{"compound": "amorphous InGaZnO₄ with 6.9 OH groups/nm²", "system": "O atom (in C7H12NOZr; bonded to H and Zr) of the adsorbed product of the step O-Zr(C5H5)(NMe2)2* + H2O → O-Zr(C5H5)(NMe2)(OH)* + HNMe2 (earlier: ZrCp(NMe2)3 binds at O-H and loses NMe2 as HNMe2), θ = 0.86 nm⁻²", "method": "r2SCAN ΔSCF on r2SCAN+rVV10 geometries", "remark": "its lab check passed, but had no case like this; one small patch, and a learned potential made the glass; the surface is metastable, as it has a lower form; the product may have lower forms", "O 1s core-level binding energy (CLBE, from the surface's pre-adsorption vacuum level, aligned to one measured peak) [eV]": 535.70, "O 1s chemical shift referenced to the substrate's own O 1s line [eV]": 1.15, "O 1s core-level shift excluding final-state screening, relative to the same line of the substrate [eV]": -0.17, "final-state component of the O 1s CLS (referenced to the substrate line) [eV]": 1.32}